DFT results

RhFe2Cr(100) in I4/mmm, No. 139, film 5.4 angstroms in thickness
functional: DFT-PBEsol
remark: doubtful
mean distance to the nearest neighbour: 2.474 Å
distance between the film's outermost nuclei: 3.515 Å
shortest distance between two atoms: 2.441 Å

PtRb2Te2(100) in Immm, No. 71, film 10.0 angstroms in thickness
functional: DFT (r2SCAN)
mean distance to the nearest neighbour: 2.970 Å
distance between the film's outermost nuclei: 8.267 Å
shortest distance between two atoms: 2.523 Å

W3MoCr2 in P4/mmm, (110) surface, 4.3 Å film
functional: DFT (r2SCAN)
mean distance to the nearest neighbour: 2.450 Å
distance between the film's outermost nuclei: 2.144 Å
shortest distance between two atoms: 2.419 Å

ZnMnF4(010) in P21/c, No. 14, film 7.2 angstroms in thickness
functional: hybrid DFT (HSE06)
remark: not the ground state
mean distance to the nearest neighbour: 2.010 Å
distance between the film's outermost nuclei: 6.882 Å
shortest distance between two atoms: 1.936 Å

In4NP3(11-20) in P3m1, No. 156, film 10.0 angstroms in thickness
functional: DFT (r2SCAN)
mean distance to the nearest neighbour: 2.372 Å
distance between the film's outermost nuclei: 8.841 Å
shortest distance between two atoms: 2.049 Å

Au3Co2Hf3(10-10) in P-62m, No. 189, film 6.0 angstroms in thickness
functional: DFT (r2SCAN)
mean distance to the nearest neighbour: 2.576 Å
distance between the film's outermost nuclei: 4.566 Å
shortest distance between two atoms: 2.497 Å

Zr6SiSb2(10-10) in P-62m, No. 189, film 13.0 angstroms in thickness
functional: DFT (r2SCAN)
mean distance to the nearest neighbour: 2.814 Å
distance between the film's outermost nuclei: 11.16 Å
shortest distance between two atoms: 2.679 Å

CdBeSe2(110) in I-42d, No. 122, film 4.0 angstroms in thickness
functional: hybrid DFT (HSE06)
mean distance to the nearest neighbour: 2.254 Å
distance between the film's outermost nuclei: 2.881 Å
shortest distance between two atoms: 2.137 Å

TaNiO4(110) in I41md, No. 109, film 11.6 angstroms in thickness
functional: hybrid DFT (HSE06)
mean distance to the nearest neighbour: 1.884 Å
distance between the film's outermost nuclei: 11.36 Å
shortest distance between two atoms: 1.851 Å

LaRuFeSi2 in I-4m2, (100) surface, 4.1 Å film
functional: DFT-PBEsol
mean distance to the nearest neighbour: 2.432 Å
distance between the film's outermost nuclei: 2.803 Å
shortest distance between two atoms: 2.313 Å

CoMoVTi(110) in P4mm, No. 99, film 10.6 angstroms in thickness
functional: DFT (r2SCAN)
mean distance to the nearest neighbour: 2.473 Å
distance between the film's outermost nuclei: 8.636 Å
shortest distance between two atoms: 2.314 Å

Zr5NO2 in C2/c, (110) surface, 9.8 Å film
functional: DFT (r2SCAN)
mean distance to the nearest neighbour: 2.175 Å
distance between the film's outermost nuclei: 8.897 Å
shortest distance between two atoms: 2.070 Å

PtSnTiS6 in Cm, No. 8, two-dimensional crystal, 1 layer thick
functional: r²SCAN+rVV10
mean distance to the nearest neighbour: 2.418 Å
height between the outermost atoms: 2.923 Å
lattice constant a: 3.535 Å
lattice constant b: 17.98 Å

MoScO2(11-20) in R-3m, No. 166, film 4.5 angstroms in thickness
functional: DFT (r2SCAN)
mean distance to the nearest neighbour: 2.032 Å
distance between the film's outermost nuclei: 3.068 Å
shortest distance between two atoms: 1.999 Å

Ba4SbBiO(100) in I4mm, No. 107, film 5.2 angstroms in thickness
functional: DFT (r2SCAN)
mean distance to the nearest neighbour: 2.908 Å
distance between the film's outermost nuclei: 4.428 Å
shortest distance between two atoms: 2.488 Å

ordered In0.6Al0.4P0.2Sb0.8(010) in Cm, No. 8, film 4.4 angstroms in thickness
functional: DFT (r2SCAN)
mean distance to the nearest neighbour: 2.565 Å
distance between the film's outermost nuclei: 3.205 Å
shortest distance between two atoms: 2.286 Å